* first transition state in the aqueous cleavage of the Ta-O bond of TaO(OH)2-OTaO(OH)2 (a cluster model of Ta2O5) by NH2OH (by its O), 3 further explicit waters, etchant at 1 mol/L, a path on which the metal first binds the new group; at this point: Ta-O forms and H transfer: B3LYP-D4/C-PCM Ta-O distance (bond to the leaving group) 1.918 Å, magnitude of the imaginary frequency 69 cm-1, Ta-O distance (forming bond) 2.898 Å, angle between the forming bond and the bond to the leaving group 73 degrees
* TS2 structure on the Ta–O cleavage pathway of TaO(OH)2-OTaO(OH)2 (a molecular model of Ta2O5) reacting with HBr in water, 3 further explicit waters, etchant at 1 mol/L, its parts already together, a path on which the metal first binds the new group; at this point: Ta-O breaks: B3LYP-D4/C-PCM Ta-O distance (bond to the leaving group) 3.028 Å, magnitude of the imaginary frequency 81 cm-1
* gaseous TaO(NH2)2⁺, singlet, cation of: diamidooxotantalum: ωB97X-D3(BJ) Ta-O distance 1.684 Å, Ta-N distance (center to ligand) 1.933 Å, N-Ta-N angle 112 degrees, N-Ta-O angle 106 degrees
* gaseous TaOF2, name: difluorooxotantalum: ωB97X-D3(BJ) Ta-O distance 1.708 Å, Ta-F distance (center to ligand) 1.888 Å, F-Ta-F angle 131 degrees, F-Ta-O angle 115 degrees